Calculated properties

Calculations on a (001)-oriented alpha-germanium surface (d_slab = 7.1 Å, hydrogen termination) with r²SCAN yield a surface energy γ relative to the bulk crystal and gas-phase H2 of 0.628 J/m².
With PBEsol, we obtain for a (11-20)-oriented ordered Si0.5Ge0.5 surface (space group R-3m, no. 166) (d_slab = 5.9 Å, hydrogen termination) a surface energy γ relative to the bulk crystal and gas-phase H2 of 0.251 J/m².
With r²SCAN, we obtain for the (11-20) surface of SnSiGe2 (space group P3m1) (6.2 Å film, hydrogen-capped) (remark: doubtful: it includes the strain energy of another functional's geometry) a surface energy γ relative to the bulk crystal and gas-phase H2 of 0.283 J/m².
Calculations on a (110)-oriented zinc blende Sn0.5Ge0.5 surface (d_slab = 8.7 Å, hydrogen termination) with PBEsol yield a surface energy γ relative to the bulk crystal and gas-phase H2 of 0.431 J/m².
With PBEsol, we obtain for the (110) surface of SiSn (space group F-43m) (10.6 Å film, hydrogen-capped) a surface energy γ relative to the bulk crystal and gas-phase H2 of 0.317 J/m².
With BLYP, we obtain for the (110) surface of C (space group Fd-3m) (5.0 Å film, hydrogen-capped) a surface energy γ relative to the bulk crystal and gas-phase H2 of -0.908 J/m².
With LDA, we obtain for a (110)-oriented beta-silicon carbide surface (d_slab = 9.2 Å, hydrogen termination) a surface energy γ relative to the bulk crystal and gas-phase H2 of -0.175 J/m².
Calculations on a (100)-oriented SnSi2Ge3 surface (space group I-4m2, no. 119) (d_slab = 4.1 Å, hydrogen termination) with LDA (remark: doubtful: it includes the strain energy of another functional's geometry) yield a surface energy γ relative to the bulk crystal and gas-phase H2 of 0.101 J/m².
With PET-OMat-S (machine-learned potential), we obtain for a (111) slab of gray tin (tin) (d_slab = 11.3 Å, hydrogen termination) a surface energy γ relative to the bulk crystal and gas-phase H2 of 0.346 J/m².
Calculations on the (010) surface of SnSi3 (space group Fmm2) (9.6 Å film, hydrogen-capped) with PBEsol yield a surface energy γ relative to the bulk crystal and gas-phase H2 of 0.307 J/m².
With LDA, we obtain for a (11-20)-oriented ordered Ge0.75Si0.25 surface (space group R3m, no. 160) (d_slab = 9.9 Å, hydrogen termination) (remark: doubtful: it includes the strain energy of another functional's geometry) a surface energy γ relative to the bulk crystal and gas-phase H2 of 0.239 J/m².
With TPSS, we obtain for a (111)-oriented diamond cubic silicon surface (d_slab = 12.6 Å, hydrogen termination) (remark: doubtful: it includes the strain energy of another functional's geometry) a surface energy γ relative to the bulk crystal and gas-phase H2 of 0.034 J/m².
Calculations on the (010) surface of SnSi5 (space group Imm2) (5.9 Å film, hydrogen-capped) with PET-OMat-S (machine-learned potential) yield a surface energy γ relative to the bulk crystal and gas-phase H2 of 0.080 J/m².
Calculations on a (11-20)-oriented ordered Sn0.75Ge0.25 surface (space group P3m1, no. 156) (d_slab = 4.5 Å, hydrogen termination) with r²SCAN yield a surface energy γ relative to the bulk crystal and gas-phase H2 of 0.410 J/m².
With PET-OMAD-S (machine-learned potential), we obtain for a (100)-oriented ordered Ge0.4Si0.6 surface (space group C2/m, no. 12) (d_slab = 9.8 Å, hydrogen termination) a surface energy γ relative to the bulk crystal and gas-phase H2 of 0.143 J/m².
With PBEsol, we obtain for the (11-20) surface of GeSi2 (space group P3m1) (5.8 Å film, hydrogen-capped) a surface energy γ relative to the bulk crystal and gas-phase H2 of 0.217 J/m².
Calculations on a (11-20)-oriented Si3Ge2Sn surface (space group P3m1, no. 156) (d_slab = 8.1 Å, hydrogen termination) with LDA (remark: doubtful: it includes the strain energy of another functional's geometry) yield a surface energy γ relative to the bulk crystal and gas-phase H2 of 0.025 J/m².
With r²SCAN, we obtain for the (001) surface of Ge2Si (space group C2/c) (12.9 Å film, hydrogen-capped) a surface energy γ relative to the bulk crystal and gas-phase H2 of 0.223 J/m².